Calculated properties

low-density non-crystalline InGaZnO4 (mass density 5.53 g/cm³), Zn atom (neighbours O at 2.01, 2.02, 2.03 and 2.47 Å; H at 1.71 Å; nearest metal Zn at 2.81 Å; 1.71 Å from the defect) at interstitial H (charge -1; as H on metal; nearest metals Zn at 1.7 Å, In at 1.9 Å, Zn at 2.9 Å, In at 2.9 Å and In at 3.4 Å) by LAK on r2SCAN geometries (remark: such values missed their lab check; a learned potential made the glass; usually not the lowest form at this charge) → electric quadrupole interaction constant C_Q(⁶⁷Zn) -18.9 MHz, quadrupolar asymmetry parameter ηQ 0.65
amorphous indium gallium zinc oxide with an atomic ratio of In:Ga:Zn = 1:1:4, Zn atom (bonded to 4 O; to 5 O without the defect; 2.07 Å from the defect) at an O vacancy holding one H (charge -1; as H on metal; the missing O was bonded to 1 Ga and 2 Zn; nearest metals Zn at 1.6 Å, Zn at 1.7 Å, Zn at 2.1 Å, Zn at 2.2 Å and Zn at 3.3 Å) by HSE06 on r2SCAN geometries (remark: such values missed their lab check; a learned potential made the glass; it may ionize in a larger cell; metals trap two of the electrons, and in HSE06 such forms are almost never as stable as charge +1; includes a lasting rearrangement of the glass) → electric quadrupole interaction constant C_Q(⁶⁷Zn) 33.4 MHz
amorphous In-Ga-Zn oxide (In:Ga:Zn = 2:1:3), Zn atom (bonded to 4 O at 1.90 to 2.02 Å), defect-free, quenched sample 2 by r2SCAN with semicore states (remark: such values missed their lab check; a learned potential made the glass) → electric quadrupole interaction constant C_Q(⁶⁷Zn) -23.2 MHz
amorphous Ga-Zn-O with Ga:Zn = 1:5, Zn atom (neighbours O at 1.90, 1.96, 2.01 and 2.10 Å; nearest metal Ga at 2.95 Å; 2.63 Å from the defect) at interstitial H (charge +1; as a hydroxyl; nearest metals Zn at 2.4 Å, Zn at 2.6 Å, Zn at 2.6 Å, Zn at 3.0 Å and Ga at 3.0 Å) by LAK on r2SCAN geometries (remark: such values missed their lab check; a learned potential made the glass) → electric quadrupole interaction constant C_Q(⁶⁷Zn) 21.9 MHz, quadrupolar asymmetry parameter ηQ 0.84
amorphous indium gallium zinc oxide with an atomic ratio of In:Ga:Zn = 1:1:2, Zn atom (neighbours O at 1.89, 1.91 and 1.98 Å; H at 1.67 Å; nearest metal Zn at 3.06 Å; 1.67 Å from the defect) at interstitial H (charge -1; as H on metal; nearest metals Zn at 1.7 Å, In at 1.9 Å, Zn at 2.7 Å, Ga at 2.9 Å and Zn at 3.4 Å) by HSE06 on r2SCAN geometries (remark: such values missed their lab check; a learned potential made the glass; usually not the lowest form at this charge; includes a lasting rearrangement of the glass) → electric quadrupole interaction constant C_Q(⁶⁷Zn) 34.8 MHz, quadrupolar asymmetry parameter ηQ 0.76
amorphous In-Zn-O with In:Zn = 1:1, Zn atom (bonded to 4 O; 3.69 Å from the defect) at an O vacancy (charge 0; the missing O was bonded to 2 In and 1 Zn; nearest metals In at 1.7 Å, Zn at 1.7 Å, In at 1.8 Å, Zn at 3.4 Å and Zn at 3.5 Å) by HSE06 on r2SCAN geometries (remark: such values missed their lab check; a learned potential made the glass) → electric quadrupole interaction constant C_Q(⁶⁷Zn) -21.1 MHz
amorphous In-Zn oxide (In:Zn = 1:3), Zn atom (bonded to 4 O; 3.95 Å from the defect) at interstitial H (charge +1; as a hydroxyl; nearest metals Zn at 2.4 Å, Zn at 2.5 Å, Zn at 2.6 Å, In at 2.7 Å and Zn at 2.8 Å) by LAK on r2SCAN geometries (remark: such values missed their lab check; a learned potential made the glass; includes a lasting rearrangement of the glass) → electric quadrupole interaction constant C_Q(⁶⁷Zn) -13.2 MHz
amorphous In-Ga-Zn oxide (In:Ga:Zn = 1:3:6), Zn atom (bonded to 4 O at 1.92 to 2.07 Å), defect-free, quenched sample 4 by r2SCAN (remark: such values missed their lab check; a learned potential made the glass) → electric quadrupole interaction constant C_Q(⁶⁷Zn) 18.9 MHz, quadrupolar asymmetry parameter ηQ 0.79